[DFT-HSE06] CsYMgSe3 in P2_1/m: calculated band gap = 3.2 eV
[DFT-r2SCAN] TaNSe in R-3m: electronic band gap at the r2SCAN level without SOC = 0.22 eV
[DFT-r2SCAN] Sr5Mg2In in Pbam: resistivity–mean free path product along the worst axis = 40.1 ×10⁻¹⁶ Ω m²
[DFT-r2SCAN] CoRuS4 in P21/c: elastic stiffness constant C44 = 89.8 GPa, elastic stiffness constant C55 = 82.3 GPa, elastic stiffness constant C66 = 80.7 GPa, elastic stiffness constant C15 = -16.1 GPa, elastic stiffness constant C25 = -8.1 GPa, elastic stiffness constant C35 = 22.3 GPa